Computed values

[r2SCAN] NiMoN2 (nickel molybdenum nitride) (#194): shear modulus = 158 GPa, Young's modulus = 399 GPa
[r²SCAN+rVV10] Au3Sn2Si3P6 (#217): shear modulus = 42 GPa, Young's modulus = 111 GPa
[r2SCAN] ScCoSi3 (Cmmm): shear modulus = 80 GPa, Young's modulus = 200 GPa
[r2SCAN] Ti2TaVC4 (I-4m2): shear modulus = 222 GPa, Young's modulus = 531 GPa
[r2SCAN] WB (tungsten monoboride) (#194): shear modulus = 124 GPa, Young's modulus = 329 GPa; vs measured: WB (β, orthorhombic Bf CrB-type, Cmcm): Young's modulus 608 GPa
[r²SCAN+rVV10] PdPtP4 (palladium platinum phosphide) (#14): shear modulus = 117 GPa, Young's modulus = 288 GPa
[r2SCAN] Mg2Cu2Be15 (R-3m): shear modulus = 84 GPa, Young's modulus = 201 GPa
[r2SCAN] Ac2Te3S2 (#63): shear modulus = 22 GPa, Young's modulus = 57 GPa
[r2SCAN] TaWN2 (tantalum tungsten nitride) (#187): shear modulus = 209 GPa, Young's modulus = 529 GPa
[r2SCAN] NaSbSe2 (#227): shear modulus = 26 GPa, Young's modulus = 64 GPa
[r2SCAN] ordered GeSb0.5As1.5 (#55): shear modulus = 14 GPa, Young's modulus = 35 GPa
[r2SCAN] GaN (gallium mononitride) (#226): shear modulus = 59 GPa, Young's modulus = 154 GPa; vs measured: GaN (P63mc): shear modulus 118 GPa, Young's modulus 308 GPa (single crystal)
[r2SCAN] Ag2Be6ScAlO10 (P-3m1): shear modulus = 72 GPa, Young's modulus = 192 GPa
[r2SCAN] NiZnAs (nickel zinc arsenide) (#216): shear modulus = 31 GPa, Young's modulus = 87 GPa
[r2SCAN] intermetallic La2Pd5Au12 (#166): shear modulus = 30 GPa, Young's modulus = 84 GPa
[r²SCAN+U] BiFeO3 (bismuth iron oxide) (#9): shear modulus = 43 GPa, Young's modulus = 109 GPa